{"compound": "AuAlS2", "space_group": "C2/c", "system": "biaxially strained by -0.75% in the (001) plane", "method": "evGW0@PBEsol", "theoretical band gap [eV]": 1.30}
{"compound": "Cu6Al2B", "space_group": "Fm-3m", "method": "HSE06", "theoretical band gap [eV]": 0.00}
{"compound": "RaBa2Se3", "space_group": "P-3m1", "method": "HSE06", "theoretical band gap [eV]": 2.89}
{"compound": "Al6PAs2Sb3", "space_group": "P3m1", "method": "HSE06", "theoretical band gap [eV]": 1.14}
{"compound": "Na3AgO2", "space_group": "Ibam", "method": "vdW-DF-cx", "theoretical band gap [eV]": 1.24}
{"compound": "stannite silver zinc tin sulfide", "system": "(001) biaxial strain, ε_∥ = +1.5%, ε_⊥ = 0", "method": "HSE06", "theoretical band gap [eV]": 1.35}
{"compound": "CaPbCdO2Cl2", "space_group": "Cm", "method": "LDA", "theoretical band gap [eV]": 2.82}
{"compound": "ordered Rb0.5Li0.5TaO3", "space_group": "Pmm2", "method": "HSE06", "theoretical band gap [eV]": 3.66}
{"compound": "Li3PS4 (lithium orthothiophosphate)", "space_group": "I-42m", "method": "MS0", "theoretical band gap [eV]": 3.73}
{"compound": "Rb2In2PbSn", "space_group": "P4mm", "system": "[001]–[110] shear strain: +3.6%", "method": "HSE06", "theoretical band gap [eV]": 0.00}
{"compound": "Hf2GaZn3", "space_group": "R-3m", "method": "optB88-vdW", "theoretical band gap [eV]": 0.00}
{"compound": "Al3P2Sb", "space_group": "I-4m2", "system": "+1% uniaxial strain along [001]", "method": "LDA", "theoretical band gap [eV]": 0.88}